Simulation summary

Compound & Space group & Functional & Volume [Å³/atom] \\
\hline
monoclinic Y3Au4Ge2 & C2/m & r2SCAN meta-GGA & 21.2 \\